Q: What does DD-PBE0 on HSE06 geometries give for As on Ge's site next to N on O's site in rutile GeO2 in P42/mnm (charge +1, spin 1/2, about Cs symmetry, nucleus: Ge with 5 O at 1.85 to 1.94 Å and 1 N at 1.93 Å, 1.93 Å from the atom with the most spin) (remark: the isotropic part lacks core polarization)?
A: The isotropic hyperfine coupling A_iso of the ⁷³Ge nucleus is 16.9 MHz and the b(⁷³Ge) (hyperfine tensor with A∥ = a + 2b) is 0.48 MHz.

Q: What does PBEsol on HSE06 geometries give for the Ga_Si-Ga_Si complex in zinc-blende SiGe (an ordered alloy, charge -1, spin 1/2, about C2v symmetry, nucleus: Ge with 2 Si at 2.37 Å and 2 Ga at 2.44 Å, with the most spin) (remark: the cell is far too small for this state; the isotropic part lacks core polarization)?
A: The isotropic hyperfine coupling A_iso of the ⁷³Ge nucleus is 0.31 MHz and the b(⁷³Ge) (hyperfine tensor with A∥ = a + 2b) is -4.44 MHz.

Task: estimate the r2SCAN on HSE06 geometries result for the As_Ge-V_Ge complex in germanium (at the measured lattice, charge 0, spin 1/2, about Cs symmetry, nucleus: Ge with 4 Ge at 2.44 to 2.48 Å, 2.48 Å from the atom with the most spin, mean of 2 alike) (remark: probably depends on the cell's size; sensitive to the k-mesh; rough, as it's sensitive to the k-mesh; the isotropic part lacks core polarization).
Answer: isotropic hyperfine coupling A_iso of the ⁷³Ge nucleus -7.87 MHz and b(⁷³Ge) (hyperfine tensor with A∥ = a + 2b) -2.28 MHz